Computed values

| Compound | Case | Theory | Remark | Fermi-referenced W 4f7/2 XPS binding energy calibrated to a single measured peak [eV] | XPS chemical shift of W 4f7/2 from the substrate component [eV] |
|---|---|---|---|---|---|
| pristine tungsten (110) substrate | surface W atom (bonded to 10 W, and to 2 C of the adsorbate; level with the adsorbate-free surface's top heavy atom; one of 2 alike) beside intact adsorbed pyrrole, θ = 0.88 nm⁻² | RPBE ΔSCF on r²SCAN+rVV10 geometries | its lab check passed, but had no case like this | 31.02 | -0.38 |